Relaxed structures from a DFT study of interstitial Li at the I3 (T2) stacking fault on (0001) in Ge (P63/mmc)

They can include metastable forms, forms that only their symmetry keeps from distorting, and reference structures, such as a clean host or a free molecule. Many lattices were held, and may come from another functional. Learned potentials proposed many of the starting structures, and made any amorphous part.

A periodic cell with the fault and a point defect at one site (192 Ge and 1 Li atoms, charge +1), relaxed in r2SCAN:
193
Lattice="11.9986 -6.9274 0 0 13.8548 0 0 0 26.3789" pbc="T T T"
Ge 11.997 -6.926 0.024
Ge 5.997 -3.463 0.025
Ge 9.997 -3.463 0.023
Ge 3.997 0.001 0.022
Ge 7.997 0.001 0.023
Ge 11.997 0.001 0.025
Ge 1.998 3.464 0.022
Ge 5.997 3.465 0.024
Ge 9.997 3.464 0.022
Ge 3.998 6.929 0.022
Ge 7.997 6.928 0.023
Ge 1.998 10.392 0.022
Ge 11.997 -6.926 2.496
Ge 5.998 -3.462 2.496
Ge 9.997 -3.462 2.493
Ge 3.997 0.002 2.493
Ge 7.998 0.002 2.493
Ge 11.997 0.002 2.496
Ge 1.998 3.465 2.493
Ge 5.998 3.465 2.495
Ge 9.997 3.465 2.493
Ge 3.998 6.929 2.493
Ge 7.997 6.929 2.493
Ge 1.998 10.393 2.493
Ge 9.995 -5.772 3.322
Ge 3.996 -2.307 3.322
Ge 7.997 -2.307 3.322
Ge 11.996 -2.309 3.322
Ge 1.998 1.156 3.323
Ge 5.997 1.155 3.321
Ge 9.996 1.156 3.323
Ge 3.996 4.62 3.321
Ge 7.997 4.62 3.321
Ge 11.996 4.618 3.322
Ge 1.998 8.083 3.322
Ge 5.997 8.082 3.323
Ge 9.996 -5.772 5.793
Ge 3.997 -2.308 5.793
Ge 7.998 -2.308 5.793
Ge 11.997 -2.309 5.793
Ge 1.998 1.155 5.794
Ge 5.998 1.155 5.792
Ge 9.997 1.155 5.794
Ge 3.997 4.619 5.792
Ge 7.998 4.619 5.792
Ge 11.997 4.618 5.793
Ge 1.999 8.083 5.793
Ge 5.998 8.082 5.794
Ge 11.997 -6.927 6.619
Ge 5.999 -3.462 6.62
Ge 9.998 -3.463 6.622
Ge 3.999 0.001 6.622
Ge 7.998 0.001 6.622
Ge 2 3.465 6.622
Ge 5.999 3.465 6.618
Ge 9.998 3.465 6.622
Ge 0 6.928 6.619
Ge 3.999 6.928 6.622
Ge 7.998 6.928 6.622
Ge 1.999 10.392 6.621
Ge 5.998 -3.46 9.092
Ge 9.998 -3.464 9.094
Ge 4 -0.002 9.096
Ge 7.997 -0.002 9.096
Ge 1.997 3.465 9.095
Ge 5.999 3.464 9.091
Ge 10 3.465 9.096
Ge 0.002 6.926 9.092
Ge 3.996 6.928 9.096
Ge 8 6.928 9.096
Ge 11.994 6.925 9.092
Ge 1.999 10.391 9.094
Ge 9.998 -5.772 9.921
Ge 7.998 -2.311 9.922
Ge 11.996 -2.31 9.921
Ge 1.996 1.153 9.91
Ge 5.998 1.157 9.918
Ge 9.999 1.153 9.91
Ge 4 4.616 9.918
Ge 7.995 4.616 9.918
Ge 1.998 8.083 9.921
Ge 5.998 8.083 9.911
Ge 0 11.545 9.921
Ge 3.997 11.544 9.921
Ge 3.999 -2.307 12.372
Ge 7.999 -2.307 12.372
Ge 1.96 1.131 12.36
Ge 6 1.143 12.373
Ge 10.038 1.13 12.361
Ge 0.003 4.615 12.372
Ge 3.991 4.622 12.373
Ge 8.008 4.622 12.373
Ge 11.996 4.615 12.372
Ge 2.002 8.08 12.372
Ge 5.999 8.125 12.361
Ge 9.996 8.08 12.372
Ge 8.006 -4.613 13.211
Ge 11.987 -4.616 13.21
Ge 5.999 -1.162 13.211
Ge 10 -1.168 13.21
Ge 3.951 2.28 13.186
Ge 8.045 2.281 13.187
Ge 1.994 5.775 13.211
Ge 5.999 5.823 13.188
Ge 10.003 5.774 13.211
Ge 0.01 9.238 13.211
Ge 3.99 9.242 13.21
Ge 1.996 12.687 13.21
Li 5.991 3.451 14.463
Ge 8.006 -4.613 15.686
Ge 11.986 -4.616 15.685
Ge 5.998 -1.163 15.685
Ge 10 -1.168 15.685
Ge 3.95 2.279 15.711
Ge 8.046 2.28 15.711
Ge 1.993 5.774 15.684
Ge 5.999 5.824 15.711
Ge 10.004 5.774 15.685
Ge 0.01 9.238 15.685
Ge 3.99 9.242 15.685
Ge 1.997 12.686 15.685
Ge 3.999 -2.308 16.524
Ge 8 -2.308 16.524
Ge 1.958 1.129 16.537
Ge 5.999 1.142 16.524
Ge 10.039 1.129 16.537
Ge 0.002 4.615 16.524
Ge 3.989 4.621 16.524
Ge 8.009 4.622 16.524
Ge 11.996 4.614 16.524
Ge 2.003 8.079 16.523
Ge 5.999 8.126 16.537
Ge 9.995 8.079 16.524
Ge 7.998 -2.313 18.975
Ge 11.995 -2.311 18.975
Ge 1.996 1.151 18.987
Ge 5.997 1.155 18.98
Ge 9.998 1.151 18.987
Ge 4 4.614 18.979
Ge 7.995 4.615 18.98
Ge 1.997 8.081 18.974
Ge 5.997 8.081 18.987
Ge 9.997 8.081 18.975
Ge 0 11.543 18.975
Ge 3.997 11.542 18.975
Ge 5.998 -3.462 19.804
Ge 9.998 -3.466 19.803
Ge 3.999 -0.005 19.801
Ge 7.997 -0.005 19.801
Ge 1.996 3.464 19.801
Ge 5.998 3.462 19.805
Ge 10 3.463 19.801
Ge 0.002 6.924 19.804
Ge 3.996 6.926 19.801
Ge 8.001 6.926 19.801
Ge 11.994 6.923 19.804
Ge 1.998 10.389 19.802
Ge 5.998 -3.463 22.277
Ge 9.998 -3.464 22.276
Ge 3.999 0 22.275
Ge 7.998 0 22.275
Ge 1.999 3.464 22.275
Ge 5.998 3.463 22.278
Ge 9.998 3.464 22.275
Ge 0 6.926 22.277
Ge 3.998 6.927 22.275
Ge 7.998 6.926 22.275
Ge 11.997 6.926 22.277
Ge 1.999 10.391 22.275
Ge 7.997 -2.31 23.104
Ge 11.997 -2.31 23.104
Ge 1.998 1.154 23.102
Ge 5.997 1.153 23.104
Ge 9.997 1.154 23.103
Ge 3.997 4.618 23.104
Ge 7.998 4.618 23.104
Ge 11.997 4.617 23.104
Ge 1.998 8.081 23.104
Ge 5.997 8.081 23.103
Ge 9.997 8.081 23.104
Ge 3.997 11.545 23.104
Ge 3.997 -2.309 25.575
Ge 7.996 -2.309 25.575
Ge 11.996 -2.309 25.575
Ge 1.997 1.155 25.574
Ge 5.997 1.155 25.575
Ge 9.996 1.155 25.574
Ge 3.997 4.619 25.575
Ge 7.996 4.618 25.575
Ge 11.996 4.619 25.575
Ge 1.997 8.082 25.574
Ge 5.997 8.082 25.574
Ge 9.996 8.082 25.575

A periodic cell with the fault and a point defect at one site (192 Ge and 1 Li atoms, charge +1), relaxed in r2SCAN:
193
Lattice="11.9986 -6.9274 0 0 13.8548 0 0 0 26.3789" pbc="T T T"
Ge 9.952 -3.435 0
Ge 4.006 -0.002 0.024
Ge 7.997 0.012 0.023
Ge 2.047 3.493 0.001
Ge 6.011 3.461 0.025
Ge 9.991 3.458 0.023
Ge 0.001 6.937 0.026
Ge 4.002 6.939 0.023
Ge 7.993 6.925 0.023
Ge 2.008 10.385 0.022
Ge 5.988 10.389 0.025
Ge 0 13.802 0
Li 0.001 2.311 1.261
Ge 9.951 -3.435 2.517
Ge 4.006 -0.003 2.491
Ge 7.997 0.012 2.492
Ge 2.047 3.493 2.517
Ge 6.011 3.461 2.494
Ge 9.991 3.457 2.492
Ge 0.001 6.936 2.494
Ge 4.002 6.939 2.492
Ge 7.993 6.925 2.491
Ge 2.008 10.385 2.492
Ge 5.988 10.388 2.494
Ge 0 13.802 2.517
Ge 3.995 -2.308 3.335
Ge 7.958 -2.285 3.348
Ge 11.997 -2.298 3.335
Ge 2.009 1.15 3.334
Ge 5.997 1.156 3.335
Ge 9.997 1.153 3.335
Ge 4.039 4.642 3.348
Ge 8.002 4.62 3.335
Ge 2.001 8.08 3.335
Ge 6 8.084 3.335
Ge 9.988 8.077 3.333
Ge -0.001 11.5 3.347
Ge 10 -5.771 5.807
Ge 3.998 -2.309 5.805
Ge 7.996 -2.306 5.816
Ge 1.999 1.156 5.808
Ge 5.999 1.155 5.805
Ge 9.998 1.154 5.805
Ge 0 4.617 5.808
Ge 4.002 4.621 5.817
Ge 8 4.618 5.805
Ge 2.001 8.082 5.805
Ge 5.999 8.083 5.805
Ge 0 11.542 5.816
Ge 9.999 -3.463 6.635
Ge 0.001 0.001 6.634
Ge 4.001 0 6.634
Ge 7.999 0.005 6.639
Ge 2.001 3.465 6.635
Ge 6.004 3.463 6.637
Ge 9.997 3.462 6.638
Ge 0.001 6.93 6.634
Ge 4.001 6.932 6.639
Ge 7.999 6.928 6.634
Ge 2.003 10.39 6.638
Ge 5.997 10.391 6.637
Ge 5.998 -3.463 9.11
Ge 9.998 -3.463 9.11
Ge -0.001 0 9.109
Ge 3.998 0.001 9.109
Ge 7.998 0.001 9.112
Ge 2 3.464 9.11
Ge 6 3.464 9.11
Ge 9.998 3.463 9.111
Ge 0 6.927 9.108
Ge 4 6.929 9.112
Ge 7.999 6.928 9.108
Ge 2 10.391 9.111
Ge 9.998 -5.773 9.933
Ge 3.998 -2.308 9.934
Ge 7.997 -2.309 9.933
Ge 11.997 -2.309 9.933
Ge 1.998 1.154 9.933
Ge 5.997 1.155 9.934
Ge 9.998 1.154 9.934
Ge 3.999 4.619 9.933
Ge 7.998 4.619 9.934
Ge 11.997 4.617 9.933
Ge 1.998 8.081 9.935
Ge 5.999 8.082 9.934
Ge 9.999 -5.772 12.385
Ge 4 -2.308 12.386
Ge 8 -2.308 12.385
Ge 2 1.156 12.385
Ge 5.999 1.156 12.386
Ge 10 1.156 12.386
Ge 0 4.619 12.385
Ge 4 4.619 12.385
Ge 7.999 4.62 12.386
Ge 2 8.083 12.386
Ge 6 8.083 12.386
Ge 0 11.547 12.385
Ge 7.999 -4.618 13.21
Ge 1.999 -1.154 13.21
Ge 6 -1.154 13.21
Ge 9.999 -1.154 13.21
Ge 0 2.31 13.21
Ge 3.999 2.309 13.21
Ge 7.999 2.31 13.209
Ge 2 5.773 13.21
Ge 5.999 5.773 13.21
Ge 9.999 5.773 13.21
Ge 0 9.238 13.21
Ge 3.999 9.237 13.21
Ge 7.999 -4.618 15.686
Ge 2 -1.153 15.686
Ge 6 -1.154 15.686
Ge 9.999 -1.154 15.686
Ge 0 2.31 15.686
Ge 3.999 2.31 15.686
Ge 7.999 2.31 15.686
Ge 2 5.773 15.686
Ge 5.999 5.773 15.686
Ge 9.999 5.774 15.686
Ge 0 9.237 15.686
Ge 4 9.237 15.686
Ge 10 -5.772 16.511
Ge 4 -2.308 16.51
Ge 8.001 -2.308 16.511
Ge 2.001 1.156 16.511
Ge 6 1.155 16.51
Ge 10 1.156 16.51
Ge 0.001 4.619 16.511
Ge 4 4.619 16.511
Ge 8 4.62 16.51
Ge 2.001 8.083 16.51
Ge 6 8.082 16.51
Ge 0.001 11.547 16.511
Ge 9.998 -5.773 18.963
Ge 3.999 -2.308 18.962
Ge 7.999 -2.309 18.963
Ge 2 1.155 18.964
Ge 5.999 1.154 18.962
Ge 9.999 1.154 18.962
Ge 0 4.618 18.963
Ge 4 4.619 18.963
Ge 7.999 4.619 18.962
Ge 1.999 8.082 18.962
Ge 6 8.082 18.962
Ge 0 11.545 18.963
Ge 5.999 -3.463 19.785
Ge 10 -3.463 19.787
Ge 0.001 0 19.786
Ge 4 0.001 19.788
Ge 8 0.001 19.785
Ge 2.001 3.465 19.787
Ge 6.001 3.464 19.785
Ge 9.999 3.464 19.785
Ge 0.001 6.927 19.788
Ge 4.001 6.929 19.786
Ge 8 6.928 19.788
Ge 2.001 10.391 19.785
Ge 5.998 -3.463 22.258
Ge 10.001 -3.462 22.261
Ge 0.002 0.002 22.261
Ge 4.003 0.001 22.263
Ge 8 0.005 22.258
Ge 2.002 3.466 22.261
Ge 6.004 3.464 22.258
Ge 9.998 3.462 22.258
Ge 0.002 6.93 22.262
Ge 4.002 6.933 22.259
Ge 7.999 6.928 22.263
Ge 2.004 10.39 22.258
Ge 10.001 -5.771 23.088
Ge 3.999 -2.308 23.091
Ge 7.997 -2.306 23.079
Ge 1.999 1.157 23.088
Ge 6 1.157 23.091
Ge 9.999 1.155 23.091
Ge 0.001 4.618 23.088
Ge 4.004 4.621 23.08
Ge 8.001 4.619 23.091
Ge 2.001 8.082 23.091
Ge 6 8.084 23.091
Ge 0.001 11.543 23.079
Ge 7.958 -2.286 25.548
Ge 4.039 4.641 25.549
Ge 0 11.501 25.547
Ge 3.996 -2.308 25.561
Ge 2.009 1.15 25.562
Ge 5.997 1.157 25.561
Ge 9.998 1.152 25.561
Ge -0.001 4.631 25.562
Ge 8.001 4.619 25.561
Ge 2 8.079 25.561
Ge 6.001 8.085 25.561
Ge 9.989 8.078 25.562

A periodic cell with the fault and a point defect at one site (192 Ge and 1 Li atoms, charge +1), relaxed in r2SCAN:
193
Lattice="11.9986 -6.9274 0 0 13.8548 0 0 0 26.3789" pbc="T T T"
Ge 6.012 -3.471 0.033
Ge 9.988 -3.469 0.031
Ge 4 -0.106 0.025
Ge 1.908 3.517 0.025
Ge 6.091 3.517 0.026
Ge 10.011 3.458 0.031
Ge 0 6.942 0.034
Ge 8 6.941 0.031
Ge 1.989 10.385 0.031
Ge 8.056 -0.032 0.053
Ge 11.943 6.895 0.053
Ge 4 6.993 0.052
Ge 6.001 -3.464 2.504
Ge 9.998 -3.463 2.501
Ge 4 -0.014 2.504
Ge 8.007 -0.004 2.517
Ge 1.988 3.471 2.505
Ge 6.012 3.471 2.505
Ge 10.001 3.464 2.501
Ge 0 6.929 2.504
Ge 4 6.936 2.517
Ge 8.001 6.929 2.501
Ge 11.992 6.923 2.517
Ge 2 10.39 2.501
Ge 9.994 -5.77 3.338
Ge 7.999 -2.314 3.338
Ge 11.988 -2.305 3.341
Ge 1.999 1.154 3.323
Ge 6 1.153 3.323
Ge 10.002 1.158 3.338
Ge 3.999 4.62 3.323
Ge 8.009 4.624 3.34
Ge 1.995 8.084 3.339
Ge 6.004 8.083 3.338
Ge 0 11.54 3.338
Ge 3.999 11.534 3.341
Ge 9.998 -5.772 5.808
Ge 8 -2.31 5.808
Ge 11.997 -2.309 5.81
Ge 2.001 1.155 5.798
Ge 5.999 1.155 5.798
Ge 10 1.156 5.808
Ge 4 4.618 5.798
Ge 8.002 4.62 5.81
Ge 1.999 8.083 5.808
Ge 6.001 8.082 5.808
Ge 0.001 11.544 5.808
Ge 4 11.544 5.81
Ge 6.001 -3.464 6.637
Ge 9.999 -3.464 6.638
Ge 0.002 0.001 6.631
Ge 4.001 0.001 6.63
Ge 8 0.001 6.631
Ge 2.002 3.464 6.63
Ge 6 3.464 6.629
Ge 10.001 3.464 6.638
Ge 0.001 6.929 6.637
Ge 4.001 6.927 6.631
Ge 8.001 6.929 6.638
Ge 2.001 10.391 6.638
Ge 6 -3.464 9.109
Ge 9.999 -3.464 9.11
Ge 0.002 0 9.105
Ge 4 0.001 9.105
Ge 7.998 0.001 9.106
Ge 2.001 3.463 9.105
Ge 5.999 3.463 9.104
Ge 10 3.464 9.11
Ge 0 6.927 9.109
Ge 4 6.926 9.106
Ge 8 6.927 9.11
Ge 2 10.391 9.11
Ge 10 -5.774 9.932
Ge 3.999 -2.309 9.931
Ge 7.998 -2.309 9.931
Ge 2 1.154 9.93
Ge 5.998 1.155 9.93
Ge 9.997 1.154 9.931
Ge 0 4.617 9.931
Ge 3.999 4.617 9.93
Ge 7.997 4.617 9.931
Ge 2 8.08 9.931
Ge 5.998 8.081 9.931
Ge 0 11.546 9.932
Ge 10.001 -5.773 12.383
Ge 4 -2.307 12.382
Ge 8 -2.308 12.383
Ge 2.001 1.155 12.382
Ge 6 1.155 12.382
Ge 9.999 1.155 12.382
Ge 0.002 4.618 12.382
Ge 4 4.618 12.382
Ge 7.999 4.618 12.382
Ge 2.001 8.082 12.383
Ge 5.999 8.082 12.383
Ge 0.001 11.547 12.383
Ge 7.999 -4.618 13.204
Ge 2 -1.154 13.207
Ge 5.999 -1.153 13.207
Ge 10 -1.155 13.206
Ge 0.001 2.309 13.207
Ge 3.999 2.309 13.207
Ge 7.998 2.309 13.207
Ge 2.001 5.772 13.207
Ge 5.999 5.772 13.207
Ge 9.998 5.772 13.206
Ge 0 9.237 13.204
Ge 3.999 9.238 13.206
Ge 7.999 -4.618 15.679
Ge 2 -1.153 15.683
Ge 5.999 -1.154 15.683
Ge 10 -1.155 15.681
Ge 0.001 2.309 15.683
Ge 3.999 2.309 15.684
Ge 7.998 2.309 15.683
Ge 2 5.772 15.683
Ge 5.998 5.772 15.683
Ge 9.997 5.772 15.682
Ge 0 9.237 15.679
Ge 3.999 9.238 15.682
Ge 9.999 -5.772 16.503
Ge 4 -2.307 16.508
Ge 8 -2.309 16.503
Ge 2.001 1.156 16.51
Ge 5.999 1.155 16.51
Ge 9.999 1.155 16.503
Ge 0.002 4.618 16.508
Ge 4 4.618 16.51
Ge 7.999 4.618 16.508
Ge 2 8.083 16.503
Ge 6 8.083 16.503
Ge 0 11.546 16.503
Ge 9.997 -5.773 18.954
Ge 3.999 -2.309 18.96
Ge 7.999 -2.31 18.954
Ge 2 1.155 18.963
Ge 5.998 1.154 18.963
Ge 9.999 1.155 18.954
Ge 0 4.618 18.961
Ge 3.999 4.618 18.963
Ge 7.998 4.618 18.96
Ge 1.999 8.083 18.954
Ge 5.999 8.082 18.954
Ge -0.001 11.544 18.954
Ge 6.001 -3.464 19.778
Ge 9.998 -3.464 19.779
Ge 4 0 19.789
Ge 8.001 -0.001 19.777
Ge 2 3.464 19.79
Ge 5.999 3.464 19.789
Ge 10 3.463 19.779
Ge 0 6.93 19.778
Ge 4 6.931 19.777
Ge 7.999 6.929 19.779
Ge 11.996 6.926 19.776
Ge 1.999 10.391 19.779
Ge 8.01 -0.005 22.249
Ge 4 6.939 22.249
Ge 11.99 6.923 22.248
Ge 6.005 -3.465 22.251
Ge 9.995 -3.466 22.251
Ge 4.001 -0.001 22.267
Ge 2 3.465 22.267
Ge 6.002 3.465 22.266
Ge 10.005 3.461 22.251
Ge 0.002 6.934 22.251
Ge 8 6.934 22.251
Ge 1.996 10.39 22.251
Ge 9.998 -5.772 23.087
Ge 7.999 -2.31 23.087
Ge 11.991 -2.304 23.071
Ge 1.988 1.148 23.083
Ge 6.012 1.148 23.083
Ge 10 1.155 23.087
Ge 4 4.632 23.083
Ge 8.007 4.623 23.071
Ge 1.999 8.083 23.087
Ge 6 8.083 23.087
Ge 0 11.545 23.087
Ge 4 11.537 23.071
Ge 11.938 -2.273 25.535
Ge 8.058 4.653 25.535
Ge 4 11.475 25.535
Ge 9.988 -5.766 25.557
Ge 7.998 -2.322 25.558
Ge 1.912 1.104 25.559
Ge 6.086 1.103 25.559
Ge 10.009 1.161 25.558
Ge 3.999 4.719 25.559
Ge 1.988 8.087 25.558
Ge 6.009 8.088 25.558
Ge 0 11.534 25.557
Li 4 2.309 26.03

A periodic cell with the fault and a point defect at one site (192 Ge and 1 Li atoms, charge +1), relaxed in r2SCAN:
193
Lattice="11.9986 -6.9274 0 0 13.8548 0 0 0 26.3789" pbc="T T T"
Ge 5.999 -3.464 0.024
Ge 9.999 -3.464 0.021
Ge 0 0 0.023
Ge 4 0 0.021
Ge 7.999 0 0.022
Ge 2 3.463 0.022
Ge 6 3.464 0.025
Ge 9.999 3.464 0.022
Ge 0 6.927 0.024
Ge 4 6.927 0.022
Ge 8 6.927 0.022
Ge 2 10.391 0.022
Ge 6 -3.464 2.495
Ge 9.999 -3.464 2.492
Ge 0 -0.001 2.494
Ge 4 -0.001 2.492
Ge 7.999 0 2.493
Ge 2 3.463 2.492
Ge 5.999 3.463 2.496
Ge 9.999 3.463 2.493
Ge 0 6.927 2.496
Ge 4 6.927 2.493
Ge 7.999 6.927 2.492
Ge 2 10.391 2.492
Ge 3.998 -2.31 3.322
Ge 7.999 -2.31 3.321
Ge 2 1.154 3.32
Ge 5.998 1.153 3.321
Ge 9.997 1.154 3.321
Ge -0.001 4.616 3.322
Ge 3.998 4.618 3.321
Ge 7.999 4.618 3.322
Ge 2 8.081 3.321
Ge 5.999 8.08 3.321
Ge 9.998 8.081 3.32
Ge -0.001 11.544 3.32
Ge 9.998 -5.773 5.791
Ge 3.998 -2.309 5.793
Ge 7.999 -2.309 5.792
Ge 2 1.155 5.791
Ge 5.999 1.153 5.792
Ge 9.998 1.154 5.792
Ge -0.001 4.617 5.793
Ge 3.998 4.618 5.792
Ge 7.999 4.618 5.794
Ge 2 8.082 5.792
Ge 5.999 8.081 5.792
Ge -0.001 11.544 5.791
Ge 6 -3.464 6.618
Ge 9.999 -3.464 6.621
Ge 0 0 6.617
Ge 3.999 0.001 6.621
Ge 7.999 0 6.621
Ge 2 3.463 6.621
Ge 5.999 3.463 6.619
Ge 10 3.464 6.621
Ge 0.001 6.928 6.618
Ge 4 6.928 6.621
Ge 8 6.928 6.621
Ge 2 10.391 6.621
Ge 6.002 -3.466 9.09
Ge 9.996 -3.463 9.094
Ge -0.001 0 9.09
Ge 4.001 0.002 9.095
Ge 7.999 0 9.094
Ge 2.002 3.464 9.095
Ge 5.996 3.461 9.091
Ge 9.999 3.461 9.095
Ge 0 6.931 9.091
Ge 3.999 6.927 9.094
Ge 7.997 6.929 9.095
Ge 1.999 10.388 9.095
Ge 10 -5.775 9.917
Ge 7.997 -2.309 9.921
Ge 1.996 1.152 9.917
Ge 5.999 1.154 9.921
Ge 9.997 1.153 9.921
Ge -0.001 4.619 9.91
Ge 3.999 4.619 9.921
Ge 7.996 4.617 9.909
Ge 2 8.08 9.921
Ge 5.997 8.082 9.921
Ge -0.001 11.547 9.916
Ge 4 11.544 9.909
Ge 9.989 -5.768 12.372
Ge 4.039 -2.333 12.359
Ge 8.002 -2.311 12.372
Ge 2.008 1.159 12.372
Ge 5.997 1.152 12.372
Ge 9.998 1.157 12.372
Ge 3.996 4.616 12.372
Ge 7.958 4.594 12.36
Ge 0 4.664 12.36
Ge 2 8.085 12.372
Ge 6.001 8.079 12.371
Ge 0 11.535 12.372
Ge 11.997 -4.565 13.186
Ge 6.009 -1.152 13.209
Ge 9.99 -1.148 13.21
Ge 4.004 2.311 13.211
Ge 7.996 2.297 13.21
Ge 9.951 5.744 13.186
Ge 2.007 5.78 13.21
Ge 5.987 5.776 13.21
Ge -0.001 9.23 13.211
Ge 4.001 9.225 13.209
Ge 7.993 9.239 13.21
Ge 2.046 12.672 13.186
Li -0.001 -0.001 14.45
Ge 6.009 -1.152 15.684
Ge 9.989 -1.148 15.684
Ge 4.004 2.311 15.684
Ge 7.997 2.297 15.685
Ge -0.001 2.362 15.71
Ge 9.951 5.745 15.71
Ge 2.008 5.779 15.685
Ge 5.988 5.776 15.684
Ge -0.001 9.228 15.684
Ge 4.001 9.224 15.684
Ge 7.992 9.239 15.684
Ge 2.046 12.671 15.71
Ge 9.989 -5.768 16.522
Ge 4.04 -2.333 16.535
Ge 8.002 -2.31 16.523
Ge 2.008 1.159 16.523
Ge 5.997 1.152 16.523
Ge 9.998 1.157 16.523
Ge 3.997 4.617 16.523
Ge 7.959 4.595 16.536
Ge 0 4.664 16.536
Ge 2.001 8.084 16.523
Ge 6.001 8.079 16.523
Ge 0 11.534 16.523
Ge 7.997 -2.309 18.974
Ge 1.997 1.152 18.978
Ge 6 1.154 18.974
Ge 9.998 1.152 18.974
Ge -0.001 4.619 18.986
Ge 4 4.619 18.974
Ge 7.997 4.616 18.986
Ge 2 8.08 18.974
Ge 5.997 8.081 18.974
Ge 10 8.08 18.978
Ge -0.001 11.547 18.979
Ge 4 11.544 18.985
Ge 6.002 -3.466 19.803
Ge 9.996 -3.463 19.8
Ge 0 0 19.803
Ge 4.002 0.002 19.8
Ge 7.999 -0.001 19.802
Ge 2.003 3.464 19.8
Ge 5.996 3.461 19.804
Ge 10 3.46 19.801
Ge 0 6.93 19.804
Ge 3.999 6.927 19.802
Ge 7.997 6.929 19.8
Ge 1.999 10.388 19.8
Ge 6.001 -3.464 22.276
Ge 9.999 -3.464 22.274
Ge 0.001 0 22.277
Ge 4 0.001 22.274
Ge 8 0 22.275
Ge 2.001 3.464 22.275
Ge 5.999 3.464 22.276
Ge 10 3.464 22.275
Ge 0.001 6.928 22.276
Ge 4 6.928 22.275
Ge 8 6.928 22.275
Ge 2 10.391 22.274
Ge 9.998 -5.773 23.103
Ge 3.999 -2.309 23.102
Ge 7.999 -2.31 23.103
Ge 2 1.154 23.103
Ge 5.999 1.154 23.104
Ge 9.998 1.154 23.104
Ge 0 4.618 23.102
Ge 3.999 4.618 23.104
Ge 7.999 4.618 23.102
Ge 2 8.082 23.104
Ge 5.999 8.081 23.104
Ge 0 11.545 23.103
Ge 9.998 -5.774 25.574
Ge 3.999 -2.31 25.573
Ge 7.998 -2.31 25.574
Ge 1.999 1.154 25.574
Ge 5.998 1.154 25.574
Ge 9.998 1.154 25.575
Ge -0.001 4.618 25.573
Ge 3.999 4.618 25.575
Ge 7.998 4.617 25.574
Ge 1.999 8.081 25.574
Ge 5.999 8.082 25.574
Ge -0.001 11.545 25.574
